Calculated properties

Sr5CaAg6 (Immm, no. 71) by r2SCAN -> absorption of a small sphere in water (400 to 700 nm) 32 μm²/μm³, absorption of a small sphere in water (700 to 1350 nm) 15 μm²/μm³
NiCuBi (P4/nmm, no. 129) by r2SCAN -> absorption of a small sphere in water (400 to 700 nm) 16 μm²/μm³, absorption of a small sphere in water (700 to 1350 nm) 5.6 μm²/μm³
SrPdGaGe2 (I-4m2, no. 119) by r2SCAN -> absorption of a small sphere in water (400 to 700 nm) 15 μm²/μm³, absorption of a small sphere in water (700 to 1350 nm) 6.1 μm²/μm³
Pd8AuZn2 (C2/m, no. 12) by r2SCAN -> absorption of a small sphere in water (400 to 700 nm) 19 μm²/μm³, absorption of a small sphere in water (700 to 1350 nm) 4.0 μm²/μm³
Mg2Ni4Si3 (Cmce, no. 64) by r2SCAN -> absorption of a small sphere in water (400 to 700 nm) 20 μm²/μm³, absorption of a small sphere in water (700 to 1350 nm) 4.5 μm²/μm³
Zr5Sn4 (P6_3/mcm, no. 193) by r2SCAN -> absorption of a small sphere in water (400 to 700 nm) 13 μm²/μm³, absorption of a small sphere in water (700 to 1350 nm) 5.1 μm²/μm³
Sr7Sb3N2 (I4/mmm) by r2SCAN+rVV10 -> absorption of a small sphere in water (400 to 700 nm) 4.1 μm²/μm³, absorption of a small sphere in water (700 to 1350 nm) 5.0 μm²/μm³
Pd5GaSe (P4/mmm, no. 123) by r2SCAN -> absorption of a small sphere in water (400 to 700 nm) 17 μm²/μm³, absorption of a small sphere in water (700 to 1350 nm) 3.3 μm²/μm³
Mg3Rh2In2 (R-3m, no. 166) by r2SCAN -> absorption of a small sphere in water (400 to 700 nm) 19 μm²/μm³, absorption of a small sphere in water (700 to 1350 nm) 6.7 μm²/μm³
ZrOsP (P-62m) by r2SCAN -> absorption of a small sphere in water (400 to 700 nm) 9.4 μm²/μm³, absorption of a small sphere in water (700 to 1350 nm) 4.8 μm²/μm³
TaNb2Mo5 (I4/mmm, no. 139) by r2SCAN -> absorption of a small sphere in water (400 to 700 nm) 11 μm²/μm³, absorption of a small sphere in water (700 to 1350 nm) 3.7 μm²/μm³
HfZrFeCo (F-43m, no. 216) by r2SCAN -> absorption of a small sphere in water (400 to 700 nm) 11 μm²/μm³, absorption of a small sphere in water (700 to 1350 nm) 6.6 μm²/μm³
RhPb2 (I4/mcm, no. 140) by r2SCAN -> absorption of a small sphere in water (400 to 700 nm) 13 μm²/μm³, absorption of a small sphere in water (700 to 1350 nm) 3.8 μm²/μm³
AuZr4S8 (F-43m, no. 216) by r2SCAN -> absorption of a small sphere in water (400 to 700 nm) 12 μm²/μm³, absorption of a small sphere in water (700 to 1350 nm) 2.1 μm²/μm³
Cu2MgSnSe4 (P-42m, no. 111) by r2SCAN -> absorption of a small sphere in water (400 to 700 nm) 7.6 μm²/μm³, absorption of a small sphere in water (700 to 1350 nm) 5.2 μm²/μm³
Pd2NbIn (P4/mmm, no. 123) by r2SCAN -> absorption of a small sphere in water (400 to 700 nm) 16 μm²/μm³, absorption of a small sphere in water (700 to 1350 nm) 5.9 μm²/μm³
Ba3Mg2Au4Zn2 (P-3m1, no. 164) by r2SCAN -> absorption of a small sphere in water (400 to 700 nm) 29 μm²/μm³, absorption of a small sphere in water (700 to 1350 nm) 5.6 μm²/μm³
Mg3AgAl3Ge2 (P-62m, no. 189) by r2SCAN -> absorption of a small sphere in water (400 to 700 nm) 8.0 μm²/μm³, absorption of a small sphere in water (700 to 1350 nm) 2.7 μm²/μm³
Ca3Ag4Zn4 (C2/m, no. 12) by r2SCAN -> absorption of a small sphere in water (400 to 700 nm) 25 μm²/μm³, absorption of a small sphere in water (700 to 1350 nm) 2.9 μm²/μm³
RhPt7B3 (Cm) by r2SCAN -> absorption of a small sphere in water (400 to 700 nm) 17 μm²/μm³, absorption of a small sphere in water (700 to 1350 nm) 4.4 μm²/μm³
NaPdH3 (Pm-3m, no. 221) by r2SCAN -> absorption of a small sphere in water (400 to 700 nm) 27 μm²/μm³, absorption of a small sphere in water (700 to 1350 nm) 7.5 μm²/μm³
Mg2Ir5BeB2 (P4/mbm) by r2SCAN -> absorption of a small sphere in water (400 to 700 nm) 19 μm²/μm³, absorption of a small sphere in water (700 to 1350 nm) 6.9 μm²/μm³
Ta2NbAl2 (P4/mbm) by r2SCAN -> absorption of a small sphere in water (400 to 700 nm) 12 μm²/μm³, absorption of a small sphere in water (700 to 1350 nm) 5.5 μm²/μm³
LaPt3Sn (I4mm) by r2SCAN -> absorption of a small sphere in water (400 to 700 nm) 16 μm²/μm³, absorption of a small sphere in water (700 to 1350 nm) 5.3 μm²/μm³